With HSE06 on r2SCAN geometries, we obtain for a Zn atom (bonded to 4 O; to 5 O without the defect; 2.33 Å from the defect) at an O vacancy holding one H (charge -1; as H on metal; the missing O was bonded to 2 In and 2 Zn; nearest metals Zn at 2.1 Å, In at 2.2 Å, In at 2.3 Å, Zn at 2.3 Å and Ga at 3.4 Å) in amorphous InGaZnO4 of low density (5.24 g/cm³) (remark: such values missed their lab check; a learned potential made the glass; it may ionize in a larger cell; metals trap two of the electrons, and in HSE06 such forms are almost never as stable as charge +1) an electric quadrupole interaction constant C_Q(⁶⁷Zn) of -29.3 MHz.